Q: What does TM give for ordered CdSe₀.₅Te₀.₅ in I4̄2d?
A: The ΔE_f is -0.42 eV atom⁻¹.

Task: estimate the r2SCAN+SOC result for NbCu₂ in I4/mmm.
Answer: ΔE_f 0.07 eV atom⁻¹

Task: estimate the PET-OMAD-S (machine-learned potential) result for Hg2Zn3S3Te2 in R3m.
Answer: ΔE_f -0.38 eV atom⁻¹

Task: estimate the DFT-r2SCAN result for Cs₂RhClBr₅ in I4mm.
Answer: ΔE_f -1.35 eV atom⁻¹